| crystal | space group | system | theory | remark | result |
|---|---|---|---|---|---|
| monoclinic hafnium(IV) oxide | - | Mg replacing Hf neighboring Mg replacing Hf, charge -2 | DFT-r2SCAN | - | net atomic charge from Bader analysis for one Hf atom 4.4 Å from the center of the defect 2.64 e |
| cubic yttrium sesquioxide | - | Hf replacing Y neighboring Hf replacing Y, charge 0, on the Y site with 6 O at 2.25 to 2.33 Å, atom: Hf with 6 O at 2.02 to 2.21 Å, part of the defect | DFT-r2SCAN | - | ground-state partial charge on hafnium from Bader analysis 2.59 e |
| iridium monosilicide | Pnma, #62 | Hf replacing Si | DFT-r2SCAN | - | q_Bader(Hf) 1.85 e; atomic magnetic moment of hafnium 0 μB; relaxation volume 9.4 Å³; nearest Hf–Ir separation 2.56 angstrom; nearest Hf–Si separation 2.87 angstrom |
| interstitially incorporated Hf in amorphous Ta39Al14N47 | - | relaxed from the largest voids, mean over sites | DFT-r2SCAN | a learned potential made the glass | QTAIM charge of Hf at the saddle point of the hop with the smallest migration barrier 1.74 e; V_Bader(Hf) at the lowest-barrier saddle point 13.9 Å³; Hf magmom at the transition state of the easiest hop 0 μB; nearest-neighbour distance of Hf at the saddle point of the lowest-barrier hop 2.08 angstrom |
| clean Pd(111) | - | Hf atom (bonded to 3 N and 5 C) of intact adsorbed HfCp(NMe2)3, coverage 0.95 per nm² | r2SCAN on r2SCAN+rVV10 geometries | - | Bader effective charge of hafnium in the ground state 2.23 e; net Bader charge of the core-ionized hafnium atom, core-hole charge included 2.01 e; increase in the adsorbate's Bader electron population with the core hole (an overestimate of the charge transfer) 0.94 |
| β-trisilicon tetranitride | - | N monovacancy neighboring Hf replacing Si, charge -3, on the N site with 3 Si at 1.73 to 1.74 Å, atom: Hf with 3 N at 2.05 to 2.09 Å and 2 Si at 2.57 Å, part of the defect | DFT-r2SCAN | the vacancy's electrons may be shared out unevenly | ground-state partial charge on hafnium from Bader analysis 1.72 e |
| Ru(0001), with a full layer of H in fcc hollows | - | Hf atom (in C16H41HfN4, which has no bond to the surface; bonded to 4 N) of reacted Hf(NEt2)4 (turned into C16H41HfN4 (with H from the slab, with no bond to the surface)), coverage 0.63 per nm² | r2SCAN on r2SCAN+rVV10 geometries | other products may be lower | Bader effective charge of hafnium in the ground state 2.29 e |
| W(110) slab with a p(2×1) array of O adatoms in threefold-coordinated hollows (½ monolayer) | - | Hf atom (in Cl3Hf; bonded to 3 Cl, and to 2 O of the surface) of reacted HfCl4 (split into Cl3Hf (on O and W) and Cl (on W)), coverage 0.88 per nm² | r2SCAN on r2SCAN+rVV10 geometries | other products may be lower | Bader effective charge of hafnium in the ground state 2.35 e; net Bader charge of the core-ionized hafnium atom, core-hole charge included 2.18 e; increase in the adsorbate's Bader electron population with the core hole (an overestimate of the charge transfer) 0.95 |
| HfZrO4 | Pc | Y on Hf's site next to interstitial H, polar orthorhombic phase, Hf and Zr in alternate (001) planes, charge 0 | DFT-r2SCAN | - | net atomic charge from Bader analysis for one Hf atom 4.1 Å from the center of the defect 2.65 e; net atomic charge from Bader analysis for one O atom 4.7 Å from the center of the defect -1.34 e; net atomic charge from Bader analysis for one O atom 4.9 Å from the center of the defect -1.33 e |
| hydroxylated m-ZrO2(-111) at a bridging OH coverage of 4.5 nm⁻² | - | Hf atom (in C6H17HfN2O; bonded to 2 N and O, and to 2 O of the surface) of the adsorbed product of the step O-Hf(NEtMe)3* + H2O → O-Hf(NEtMe)2(OH)* + HNEtMe (earlier: Hf(NEtMe)4 binds at O-H and loses NEtMe as HNEtMe), coverage 0.75 per nm² | r2SCAN on r2SCAN+rVV10 geometries | the product may have lower forms | Bader effective charge of hafnium in the ground state 2.46 e; net Bader charge of the core-ionized hafnium atom, core-hole charge included 2.53 e; increase in the adsorbate's Bader electron population with the core hole (an overestimate of the charge transfer) 0.39 |
| AlN(10-10), with one F on each top Al and one H on each top N | - | Hf atom (bonded to 4 N, and to 2 F of the surface) of intact adsorbed Hf(NMe2)4, coverage 1.08 per nm² | r2SCAN on r2SCAN+rVV10 geometries | - | Bader effective charge of hafnium in the ground state 2.43 e; net Bader charge of the core-ionized hafnium atom, core-hole charge included 2.43 e; increase in the adsorbate's Bader electron population with the core hole (an overestimate of the charge transfer) 0.14 |